DFT results

Task: estimate the HSE06 result for a magnesium–chlorine defect pair (Mg<sub>Zr</sub>–Cl<sub>O</sub>) in monoclinic ZrO<sub>2</sub> (remark: the host may rearrange around Cl_O(+3); the host may rearrange around Mg_Zr(+2)).
Answer: binding energy E<sub>b</sub> (positive if bound) for Fermi level at the host's own trapped hole's level 1.01 eV